Simulation summary

La5Se5S2 (C2/m) / r2SCAN+rVV10 / shortest La–S bond length: 2.81 Å / shortest La–Se bond length: 2.97 Å
Sr$_{2}$CaUP$_{4}$ (P2/m) / r2SCAN+rVV10 / shortest U–P bond length: 2.62 Å / shortest Ca–P bond length: 2.89 Å / shortest Sr–P bond length: 2.99 Å
Sr2RhPdGa4 (Amm2) / DFT (r2SCAN) / shortest Rh–Ga bond length: 2.55 Å / shortest Pd–Ga bond length: 2.59 Å / shortest Sr–Rh bond length: 3.01 Å / shortest Sr–Pd bond length: 3.04 Å
Am2BrF4 (R-3m) / DFT (r2SCAN) / shortest Am–F bond length: 2.40 Å / shortest Br–F bond length: 3.28 Å
C28H20N4O10 (P-1) / r2SCAN+rVV10 / shortest H–N bond length: 1.01 Å / shortest C–H bond length: 1.08 Å / shortest C–O bond length: 1.20 Å / shortest O–N bond length: 1.24 Å / shortest C–N bond length: 1.34 Å / nearest-neighbour C–C distance: 1.37 Å
RbK2Mg2Cl7 (I4/mmm) / r2SCAN+rVV10 / shortest Mg–Cl bond length: 2.45 Å / shortest K–Cl bond length: 3.06 Å / shortest Rb–Cl bond length: 3.49 Å
C$_{10}$H$_{11}$BrClNO$_{3}$ (P2$_{1}$) / r2SCAN+rVV10 / shortest H–O bond length: 0.98 Å / shortest C–H bond length: 1.08 Å / shortest C–N bond length: 1.32 Å / nearest-neighbour C–C distance: 1.39 Å / shortest C–O bond length: 1.42 Å / shortest C–Cl bond length: 1.74 Å
SrLaMgIn (P4mm) / DFT (r2SCAN) / shortest La–In bond length: 3.40 Å / shortest La–Mg bond length: 3.48 Å / shortest Sr–In bond length: 3.54 Å
Rb$_{2}$SrSnBr$_{6}$ (P2$_{1}$/c) / r2SCAN+rVV10 / shortest Sn–Br bond length: 2.95 Å / shortest Sr–Br bond length: 3.00 Å / shortest Rb–Br bond length: 3.39 Å
Na$_{3}$TiF$_{7}$ (Cm) / DFT (r2SCAN) / shortest Ti–F bond length: 1.93 Å / shortest Na–F bond length: 2.23 Å
Ba$_{2}$Zn$_{3}$Al$_{5}$ (P$\bar{4}$m2) / DFT (r2SCAN) / shortest Zn–Al bond length: 2.64 Å / nearest-neighbour Zn–Zn distance: 2.64 Å / nearest-neighbour Al–Al distance: 2.72 Å / shortest Ba–Al bond length: 3.44 Å
Ca$_{6}$PtBi$_{2}$ (P$\bar{6}$2m) / r2SCAN+rVV10 / shortest Ca–Pt bond length: 3.02 Å / shortest Ca–Bi bond length: 3.23 Å
Sr$_{5}$(AsO$_{4}$)$_{3}$(O$_{2}$) (P6$_{3}$/m) / DFT (r2SCAN) / nearest-neighbour O–O distance: 1.32 Å / shortest As–O bond length: 1.69 Å / shortest Sr–O bond length: 2.49 Å
K3BrF2 (Immm) / r2SCAN+rVV10 / shortest K–F bond length: 2.53 Å / shortest K–Br bond length: 3.36 Å
Y$_{3}$Ag$_{3}$TiSe$_{8}$ (R$\bar{3}$m) / r2SCAN+rVV10 / shortest Ti–Se bond length: 2.62 Å / shortest Y–Se bond length: 2.84 Å / shortest Ag–Se bond length: 2.85 Å
Hf5Se4 (I4/m) / DFT (r2SCAN) / shortest Hf–Se bond length: 2.73 Å
Nb$_{2}$V$_{3}$Ge (R$\bar{3}$m) / DFT (r2SCAN) / nearest-neighbour V–V distance: 2.46 Å / shortest V–Ge bond length: 2.57 Å / shortest Nb–Ge bond length: 2.89 Å
Sr3Rh4Pb13 (Pm-3n) / DFT (r2SCAN) / shortest Rh–Pb bond length: 2.77 Å / nearest-neighbour Pb–Pb distance: 3.18 Å / shortest Sr–Pb bond length: 3.55 Å
tetragonal PrIr₂Ge₂ (P4/nmm, no. 129) / DFT (r2SCAN) / shortest Ir–Ge bond length: 2.45 Å / shortest Pr–Ir bond length: 3.25 Å
MgNi2-type HfFe$_{2}$ / DFT (r2SCAN) / nearest-neighbour Fe–Fe distance: 2.48 Å / shortest Hf–Fe bond length: 2.91 Å
(NH4)2SrFe(CN)6 (P21/c) / r2SCAN+rVV10 / shortest N–H bond length: 1.03 Å / shortest C–N bond length: 1.17 Å / shortest Fe–C bond length: 1.86 Å / shortest Sr–N bond length: 2.58 Å
LaCu$_{5}$P$_{3}$ (Cmcm) / DFT (r2SCAN) / shortest Cu–P bond length: 2.28 Å / nearest-neighbour Cu–Cu distance: 2.43 Å / shortest La–P bond length: 3.02 Å
RhPd$_{2}$AgIn$_{4}$ (R$\bar{3}$m) / DFT (r2SCAN) / shortest Rh–In bond length: 2.75 Å / shortest Pd–In bond length: 2.79 Å / shortest Ag–In bond length: 2.88 Å
Ra$_{3}$Rh(CN)$_{3}$ (P6$_{3}$/m) / DFT (r2SCAN) / shortest C–N bond length: 1.23 Å / shortest Rh–C bond length: 1.91 Å / shortest Ra–N bond length: 2.86 Å